DFT results

At the rev-vdW-DF2 level, Ru(cyclo[CH2CHCHCHCHCH])(C6H6) adsorbed on Ru/Si-terminated CsCl-type RuSi(110) shows a shortest Ru–Si bond length between adsorbate and surface of 2.35 Å, a d_min(Ru_ads-Ru_surf) of 2.72 Å, a shortest C–Ru bond length between adsorbate and surface of 2.30 Å, a maximum Ru-C bond length within the adsorbate of 2.38 Å and a maximum C–C bond distance in the adsorbate of 1.53 Å.